Calculated properties

Calculations on the aqueous conversion of [Ce(C4H5O6)(H2O)6]²⁺ (square antiprismatic, doublet, ligand bound by 1 alcohol OH and 1 carboxyl O, protonated at alcohol O, carboxyl O and coordinated alcohol O) to [Ce(C4H5O6)(H2O)8]²⁺ (tricapped trigonal prismatic, doublet, ligand bound by 1 carboxyl O, protonated at alcohol O ×2 and carboxyl O) (balanced by liquid water; ligand, in any protonation state: L-tartrate) with LC-ωPBE-D3(BJ)/SMD//B3LYP-D4 with no outer waters (remark: not checked against measurements) yield a standard Gibbs free energy change at 25 °C of 23.3 kJ/mol. Calculations on the aqueous conversion of [Co(C5H7O2)(H2O)4]²⁺ (octahedral, singlet, ligand bound by 2 carbonyl O) to [Co(C5H7O2)(H2O)4]²⁺ (octahedral, quintet, ligand bound by 2 carbonyl O) (ligand, in any protonation state: acetylacetonate) with r²SCAN-D4/SMD//B3LYP-D4 with no outer waters (remark: not checked against measurements) yield a standard Gibbs free energy change at 25 °C of 36.1 kJ/mol. With r²SCAN-D4/SMD//B3LYP-D4 with no outer waters, we obtain for the aqueous conversion of [Co(C2H3O2)2(H2O)4]⁺ (octahedral, singlet, ligand bound by 2 carboxyl O) to [Co(C2H3O2)(C2H4O2)(OH)(H2O)3]⁺ (octahedral, quintet, ligand bound by 2 carboxyl O, protonated at carboxyl O) (balanced by liquid water; ligand, in any protonation state: acetate) (remark: not checked against measurements) a standard Gibbs free energy change at 25 °C of 41.9 kJ/mol. Calculations on the aqueous conversion of [CdBr(H2O)5]⁺ (distorted octahedral, singlet) to [CdBr(H2O)3]⁺ (tetrahedral, singlet) (water gained or lost referenced to the liquid) with ωB97M-V/SMD//B3LYP-D4 with no outer waters (remark: not checked against measurements) yield a standard Gibbs free energy change at 25 °C of 13.7 kJ/mol. With ωB97M-V/SMD//B3LYP-D4 with 12 explicit outer waters and a learned potential's vibrations, we obtain for the aqueous conversion of [MoO2(C7H4O3)(OH)(H2O)]⁻ (octahedral, singlet, ligand bound by 1 carboxyl O and 1 phenolic O) to [MoO3(C7H5O3)(H2O)]⁻ (trigonal bipyramidal, singlet, ligand bound by 1 carboxyl O, protonated at phenolic O) (balanced by liquid water; ligand, in any protonation state: salicylate) (remark: not checked against measurements; unsure by about 10 kJ/mol) a standard Gibbs free energy change at 25 °C of 1.0 kJ/mol. With r²SCAN-D4/SMD//B3LYP-D4 with no outer waters, we obtain for the aqueous conversion of [WCl2(OH)3(H2O)]⁻ (octahedral, triplet) to [WOCl2(OH)(H2O)]⁻ (trigonal bipyramidal, singlet) (water gained or lost referenced to the liquid) (remark: not checked against measurements) a standard Gibbs free energy change at 25 °C of 66.6 kJ/mol. Calculations on the aqueous conversion of [Pb(SO4)2(H2O)3]²⁻ (roughly square pyramidal, singlet, ligand bound by 2 sulfuryl O) to [Pb(SO4)2]²⁻ (pyramidal, with the ion at the apex, singlet, ligand bound by 4 sulfuryl O) (balanced by liquid water; ligand, in any protonation state: sulfate) with PBE0-D3(BJ)/SMD//B3LYP-D4 with no outer waters (remark: not checked against measurements) yield a standard Gibbs free energy change at 25 °C of -5.3 kJ/mol. With PBE0-D3(BJ)/SMD//B3LYP-D4 with no outer waters, we obtain for the aqueous conversion of [Co(C3H4N2)2(OH)(H2O)3]⁺ (octahedral, quartet, ligand bound by 2 ring N, protonated at ring N ×2) to [Co(C3H4N2)2(OH)(H2O)2]⁺ (trigonal bipyramidal, quartet, ligand bound by 2 ring N, protonated at ring N ×2) (balanced by liquid water; ligand, in any protonation state: pyrazole) (remark: not checked against measurements) a standard Gibbs free energy change at 25 °C of -5.9 kJ/mol. Calculations on the aqueous conversion of [Sc(H3SiO4)(OH)(H2O)4]⁺ (octahedral, singlet, ligand bound by 1 O, protonated at O ×3) to [Sc(H3SiO4)(OH)(H2O)6]⁺ (dodecahedral, singlet, ligand bound by 1 O, protonated at O ×3) (balanced by liquid water; ligand, in any protonation state: silicate) with ωB97M-V/SMD//B3LYP-D4 with no outer waters (remark: not checked against measurements; a structure keeps a stray imaginary mode) yield a standard Gibbs free energy change at 25 °C of 40.1 kJ/mol. Calculations on the aqueous conversion of [Y(C3H2O4)2(H2O)5]⁻ (square antiprismatic, singlet, ligand bound by 3 carboxyl O) to [Y(C3H2O4)2(H2O)4]⁻ (dodecahedral, singlet, ligand bound by 4 carboxyl O) (balanced by liquid water; ligand, in any protonation state: malonate) with ωB97M-V/SMD//B3LYP-D4 with no outer waters (remark: not checked against measurements) yield a standard Gibbs free energy change at 25 °C of -4.2 kJ/mol. Calculations on the aqueous conversion of [Ce(C5H7O2)(OH)(H2O)6]²⁺ (tricapped trigonal prismatic, singlet, ligand bound by 2 carbonyl O) to [Ce(C5H7O2)(OH)(H2O)5]²⁺ (dodecahedral, singlet, ligand bound by 2 carbonyl O) (balanced by liquid water; ligand, in any protonation state: acetylacetonate) with LC-ωPBE-D3(BJ)/SMD//B3LYP-D4 with no outer waters (remark: not checked against measurements) yield a standard Gibbs free energy change at 25 °C of -16.8 kJ/mol. Calculations on the aqueous conversion of [Au(C3H3O4)(H2O)3]²⁺ (square planar, singlet, ligand bound by 1 carboxyl O, protonated at carboxyl O) to [Au(C3H4O4)(OH)(H2O)]²⁺ (square planar, singlet, ligand bound by 2 carboxyl O, protonated at carboxyl O ×2) (balanced by liquid water; ligand, in any protonation state: malonate) with r²SCAN-D4/SMD//B3LYP-D4 with no outer waters (remark: not checked against measurements) yield a standard Gibbs free energy change at 25 °C of 10.1 kJ/mol. With PBE0-D3(BJ)/SMD//B3LYP-D4 with no outer waters, we obtain for the aqueous conversion of [Zn(C5H7NO4)(H2O)3] (trigonal bipyramidal, singlet, ligand bound by 1 amine N and 1 carboxyl O) to [Zn(C5H7NO4)(H2O)2] (trigonal bipyramidal, singlet, ligand bound by 1 amine N and 2 carboxyl O) (balanced by liquid water; ligand, in any protonation state: L-glutamate) (remark: not checked against measurements) a standard Gibbs free energy change at 25 °C of -11.8 kJ/mol. With ωB97M-V/SMD//B3LYP-D4 with no outer waters, we obtain for the aqueous conversion of [CeF4(OH)(H2O)2]⁻ (pentagonal bipyramidal, singlet) to [CeF4(OH)(H2O)]⁻ (octahedral, singlet) (water gained or lost referenced to the liquid) (remark: not checked against measurements) a standard Gibbs free energy change at 25 °C of -13.0 kJ/mol. With ωB97M-V/SMD//B3LYP-D4 with 12 explicit outer waters and a learned potential's vibrations, we obtain for the aqueous conversion of [TiO(H3SiO4)2(OH)2]²⁻ (square pyramidal, singlet, ligand bound by 2 O, protonated at O ×6) to [Ti(H3SiO4)2(OH)4]²⁻ (octahedral, singlet, ligand bound by 2 O, protonated at O ×6) (balanced by liquid water; ligand, in any protonation state: silicate) (remark: not checked against measurements; unsure by about 10 kJ/mol) a standard Gibbs free energy change at 25 °C of 9.0 kJ/mol. With PBE0-D3(BJ)/SMD//B3LYP-D4 with no outer waters, we obtain for the aqueous conversion of [Pd(C5H7O2)(OH)(H2O)] (square planar, singlet, ligand bound by 2 carbonyl O) to [Pd(C5H7O2)(OH)(H2O)2] (square planar, singlet, ligand bound by 1 C) (balanced by liquid water; ligand, in any protonation state: acetylacetonate) (remark: not checked against measurements) a standard Gibbs free energy change at 25 °C of 31.7 kJ/mol. With LC-ωPBE-D3(BJ)/SMD//B3LYP-D4 with no outer waters, we obtain for the aqueous conversion of [BaF(H2O)7]⁺ (distorted dodecahedral, singlet) to [BaF(H2O)6]⁺ (pentagonal bipyramidal, singlet) (water gained or lost referenced to the liquid) (remark: not checked against measurements) a standard Gibbs free energy change at 25 °C of -11.1 kJ/mol. Calculations on the aqueous conversion of [Hf(C6H10NO4)(OH)(H2O)2] (distorted capped trigonal prismatic, singlet, ligand bound by 2 alcohol O, 1 amine N and 1 carboxyl O) to [Hf(C6H11NO4)(OH)2] (octahedral, singlet, ligand bound by 1 alcohol O, 1 alcohol OH, 1 amine N and 1 carboxyl O, protonated at coordinated alcohol O) (balanced by liquid water; ligand, in any protonation state: bicinate) with ωB97M-V/SMD//B3LYP-D4 with no outer waters (remark: not checked against measurements) yield a standard Gibbs free energy change at 25 °C of -3.3 kJ/mol. Calculations on the aqueous conversion of [Y(C6H4O2)2(H2O)4]⁻ (square antiprismatic, singlet, ligand bound by 4 phenolic O) to [Y(C6H4O2)2(H2O)3]⁻ (pentagonal bipyramidal, singlet, ligand bound by 4 phenolic O) (balanced by liquid water; ligand, in any protonation state: catecholate) with ωB97M-V/SMD//B3LYP-D4 with no outer waters (remark: not checked against measurements) yield a standard Gibbs free energy change at 25 °C of -9.2 kJ/mol. Calculations on the aqueous conversion of [Ta(C2O4)3(H2O)2]⁻ (dodecahedral, singlet, ligand bound by 6 carboxyl O) to [Ta(C2HO4)(C2O4)2(OH)(H2O)]⁻ (pentagonal bipyramidal, singlet, ligand bound by 5 carboxyl O, protonated at carboxyl O) (balanced by liquid water; ligand, in any protonation state: oxalate) with r²SCAN-D4/SMD//B3LYP-D4 with no outer waters (remark: not checked against measurements) yield a standard Gibbs free energy change at 25 °C of 10.2 kJ/mol. Calculations on the aqueous conversion of [Cd(C6H5O7)(OH)(H2O)]²⁻ (roughly trigonal bipyramidal, singlet, ligand bound by 1 alcohol OH and 2 carboxyl O, protonated at coordinated alcohol O) to [Cd(C6H5O7)(OH)(H2O)2]²⁻ (trigonal bipyramidal, singlet, ligand bound by 1 alcohol OH and 1 carboxyl O, protonated at coordinated alcohol O) (balanced by liquid water; ligand, in any protonation state: citrate) with PBE0-D3(BJ)/SMD//B3LYP-D4 with no outer waters (remark: not checked against measurements) yield a standard Gibbs free energy change at 25 °C of 17.5 kJ/mol. With ωB97M-V/SMD//B3LYP-D4 with no outer waters, we obtain for the aqueous conversion of [Hg(C2H8N2)(OH)(H2O)]⁺ (distorted seesaw, singlet, ligand bound by 2 amine N) to [Hg(C2H8N2)(OH)]⁺ (T-shaped, singlet, ligand bound by 2 amine N) (balanced by liquid water; ligand, in any protonation state: ethylenediamine) (remark: not checked against measurements) a standard Gibbs free energy change at 25 °C of -4.8 kJ/mol. Calculations on the aqueous conversion of [Bi(CH3N5)2(OH)2(H2O)]⁺ (roughly square pyramidal, singlet, ligand bound by 2 ring N, protonated at ring N ×2) to [Bi(CH3N5)2(OH)2]⁺ (seesaw, singlet, ligand bound by 2 ring N, protonated at ring N ×2) (balanced by liquid water; ligand, in any protonation state: 5-aminotetrazolate) with PBE0-D3(BJ)/SMD//B3LYP-D4 with no outer waters (remark: not checked against measurements) yield a standard Gibbs free energy change at 25 °C of -6.3 kJ/mol. Calculations on the aqueous conversion of [TiF4(OH)(H2O)]²⁻ (octahedral, doublet) to [TiF4(OH)]²⁻ (trigonal bipyramidal, doublet) (balanced by liquid water) with r²SCAN-D4/SMD//B3LYP-D4 with no outer waters (remark: not checked against measurements) yield a standard Gibbs free energy change at 25 °C of -0.6 kJ/mol. With ωB97M-V/SMD//B3LYP-D4 with no outer waters, we obtain for the aqueous conversion of [Sn(C6H4O2)2(H2O)2] (distorted octahedral, singlet, ligand bound by 4 phenolic O) to [Sn(C6H4O2)(C6H5O2)(OH)(H2O)2] (octahedral, singlet, ligand bound by 3 phenolic O, protonated at phenolic O) (balanced by liquid water; ligand, in any protonation state: catecholate) (remark: not checked against measurements) a standard Gibbs free energy change at 25 °C of 14.3 kJ/mol. Calculations on the aqueous conversion of [Y(C2O4)(OH)(H2O)5] (dodecahedral, singlet, ligand bound by 2 carboxyl O) to [Y(C2O4)(OH)(H2O)3] (trigonal prismatic, singlet, ligand bound by 2 carboxyl O) (balanced by liquid water; ligand, in any protonation state: oxalate) with LC-ωPBE-D3(BJ)/SMD//B3LYP-D4 with no outer waters (remark: not checked against measurements) yield a standard Gibbs free energy change at 25 °C of -3.5 kJ/mol. With LC-ωPBE-D3(BJ)/SMD//B3LYP-D4 with no outer waters, we obtain for the aqueous conversion of [Cu(H2PO4)3(H2O)2]⁻ (square pyramidal, doublet, ligand bound by 3 phosphoryl O, protonated at phosphoryl O ×6) to [Cu(H2PO4)3(H2O)3]⁻ (octahedral, doublet, ligand bound by 2 phosphoryl O and 1 phosphoryl OH, protonated at coordinated phosphoryl O and phosphoryl O ×5) (balanced by liquid water; ligand, in any protonation state: phosphate) (remark: not checked against measurements) a standard Gibbs free energy change at 25 °C of 40.6 kJ/mol. With PBE0-D3(BJ)/SMD//B3LYP-D4 with no outer waters, we obtain for the aqueous conversion of [WO2(C2H4O2)(OH)(H2O)]⁻ (distorted octahedral, singlet, ligand bound by 2 alcohol O) to [WO2(C2H4O2)(OH)]⁻ (trigonal bipyramidal, singlet, ligand bound by 2 alcohol O) (balanced by liquid water; ligand, in any protonation state: ethylene glycol) (remark: not checked against measurements) a standard Gibbs free energy change at 25 °C of -15.4 kJ/mol. Calculations on the aqueous conversion of [Ca(C6H5O2)(H2O)5]⁺ (pentagonal bipyramidal, singlet, ligand bound by 1 phenolic O and 1 phenolic OH, protonated at coordinated phenolic O) to [Ca(C6H5O2)(H2O)4]⁺ (octahedral, singlet, ligand bound by 1 phenolic O and 1 phenolic OH, protonated at coordinated phenolic O) (balanced by liquid water; ligand, in any protonation state: catecholate) with PBE0-D3(BJ)/SMD//B3LYP-D4 with no outer waters (remark: not checked against measurements) yield a standard Gibbs free energy change at 25 °C of 4.3 kJ/mol. Calculations on the aqueous conversion of [Ga(C2H3O2)3(H2O)3] (octahedral, singlet, ligand bound by 3 carboxyl O) to [Ga(C2H3O2)3(H2O)2] (octahedral, singlet, ligand bound by 4 carboxyl O) (balanced by liquid water; ligand, in any protonation state: acetate) with r²SCAN-D4/SMD//B3LYP-D4 with no outer waters (remark: not checked against measurements) yield a standard Gibbs free energy change at 25 °C of 2.5 kJ/mol. With LC-ωPBE-D3(BJ)/SMD//B3LYP-D4 with no outer waters, we obtain for the aqueous conversion of [Hf(C6H4NO2)(OH)5]²⁻ (pentagonal bipyramidal, singlet, ligand bound by 1 carboxyl O and 1 ring N) to [Hf(C6H4NO2)(OH)5]²⁻ (octahedral, singlet, ligand bound by 1 carboxyl O) (ligand, in any protonation state: picolinate) (remark: not checked against measurements) a standard Gibbs free energy change at 25 °C of -5.0 kJ/mol. With LC-ωPBE-D3(BJ)/SMD//B3LYP-D4 with no outer waters, we obtain for the aqueous conversion of [Pb(C2H7NO)(OH)]⁺ (distorted trigonal pyramidal, singlet, ligand bound by 1 alcohol OH and 1 amine N, protonated at coordinated alcohol O) to [Pb(C2H7NO)(OH)(H2O)]⁺ (trigonal pyramidal, singlet, ligand bound by 1 amine N, protonated at alcohol O) (balanced by liquid water; ligand, in any protonation state: ethanolamine) (remark: not checked against measurements) a standard Gibbs free energy change at 25 °C of 10.6 kJ/mol.